Simulation summary

We ran HSE06 hybrid DFT on a (100) slab of tetragonal YInV$_{2}$O$_{8}$ (space group I-4m2, tetragonal) (3.5 Å slab) and found that its calculated E$_{g}$ (direct) is 3.824 eV. When orthorhombic SnGeC$_{2}$ (space group Amm2, orthorhombic) is calculated with PET-OMat-S (machine-learned potential), the formation energy referenced to the Cmmm phases of GeC and SnC is 45.87 meV/atom. When a neutral Ag vacancy (10-fold site) in trigonal Ag$_{5}$Ge$_{2}$O$_{6}$ (space group P-31m, trigonal) (supercell of 39 atoms) is calculated with r2SCAN meta-GGA, the greatest distance moved by any host atom is 0.230 Å. When a (100) slab of tetragonal Hf$_{2}$RuSi$_{2}$ (space group P4/mbm, tetragonal) (18.8 Å slab) is calculated with TM, the density of states within about 0.2 eV of the Fermi energy is 0.490 states/eV per atom. We ran DD-r2SCANH on a Hg-on-Cd substitution in rhombohedral Cd$_{3}$Zn$_{4}$Se$_{7}$ (space group R3, rhombohedral) (1 of 6 replaced) and found that its calculated largest gap near E$_{F}$ is 2.144 eV and its calculated gap between the highest occupied and lowest unoccupied levels is 2.144 eV. We ran EAM (force field) on the (100) surface of Ta3W3Mo2 (space group Immm) (8.0 Å film) and found that its surface formation energy is 2.63 J m⁻². When tetragonal Fr$_{2}$NbSeBr$_{5}$ (space group I4mm, tetragonal) is calculated with GGA-PBEsol, the c$_{33}$ is 15.80 GPa, the c$_{44}$ is 6.59 GPa, the Poisson's ratio from the Hill-averaged bulk and shear moduli is 0.284, the polycrystalline longitudinal sound velocity is 1.862 km/s, the transverse sound velocity v$_{t}$ of the polycrystalline aggregate is 1.022 km/s and the Debye temperature (elastic) is 104.0 K. When a neutral P vacancy (4-fold site) in hexagonal Na$_{3}$Ca$_{3}$InP$_{4}$ (space group P6$_{3}$mc, hexagonal) (supercell of 44 atoms) is calculated with PBEsol0, the calculated gap between the highest occupied and lowest unoccupied levels is 0.000 eV. When cubic HfCoNiGa (space group F-43m, cubic) is calculated with PBEsol+DMFT, the max. long-lived d moment (PM state) is 0.496 Bohr magnetons and the largest instantaneous d-shell magnetic moment is 1.462 Bohr magnetons. When cubic YAuCuIn (space group F-43m, cubic) is calculated with HSE06 hybrid DFT, the calculated VBM–CBM gap is 0.00 eV. We ran HSE06 hybrid DFT on an Au-on-Co substitution in monoclinic CoPtGe$_{2}$ (space group P2$_{1}$/m, monoclinic) (1 of 8 replaced) and found that its energy of substitution is 0.84 eV. When C15 TiCo$_{2}$ is calculated with GGA-PBEsol, the unit cell dimension a is 6.553 Å. Experiment gives it a = 6.704 Å (cubic). We ran r2SCAN+SOC on a neutral La vacancy in orthorhombic CaLa$_{2}$Cu$_{4}$Si$_{4}$ (space group Immm, orthorhombic) (relative to the pure elements, supercell of 33 atoms) (remark: doubtful: it includes the strain energy of another functional's geometry) and found that its E$_{f}$ is 4.75 eV. We ran HSE06 hybrid DFT on a (110) slab of tetragonal RuIrO$_{4}$ (space group I4$_{1}$md, tetragonal) (8.9 Å slab) and found that its work function Φ is 6.21 eV. We ran HSE06 hybrid DFT on a (010) slab of orthorhombic MgHg$_{2}$S$_{3}$ (space group Imm2, orthorhombic) (12.3 Å slab) and found that its surface formation energy is 0.22 J m⁻². When a (100) slab of tetragonal CeTiGe (space group P4/nmm, tetragonal) (10.0 Å slab) is calculated with GGA-PBEsol, the mean nearest-neighbour distance is 2.748 Å and the shortest interatomic distance is 2.602 Å.